First-principles data

rev-vdW-DF2 run on SiHOH* dissociation into OH* and SiH* on Ru(0001) (remark: this method missed its lab check; a bond is so stretched that an adsorbate may be little more than its pieces; the barrier may be far too high, as the path may not begin at the reactant's lowest pose) finished: activation energy from the adsorbed reactant = 1.35 eV
rev-vdW-DF2 run on reaction Mo(CH2CHCH2)Cp(CO)2* → Mo(CH2CHCH2)Cp(CO)* + CO* on Mo(110) precovered with 1.7 CH2CHCH2 per nm², 1.75 nm² surface supercell (remark: this method missed its lab check on clean surfaces' barriers; an adsorbed state may be short-lived) finished: activation energy from the adsorbed reactant = 0.13 eV
RPBE//rev-vdW-DF2 run on RhCl(CO)2* → RhCl(CO)* + CO* on Rh(111) precovered with 9.9 Si atoms/nm², 1.01 nm² surface supercell (remark: a pose with a barely broken bond is lower; an adsorbed state may be short-lived; it may split as it lands) finished: activation energy from the adsorbed reactant = 0.05 eV
rev-vdW-DF2 run on dissociation of adsorbed O2 into 2 O adatoms on Ir(111) with PF3 preadsorbed at 2.9 nm⁻², 1.03 nm² surface supercell (remark: this method missed its lab check on clean surfaces' barriers) finished: activation energy from the adsorbed reactant = 0.14 eV, reverse activation energy relative to the separately adsorbed products = 2.39 eV, E_TS(covered) − E_TS(clean), both relative to the gas phase = 0.05 eV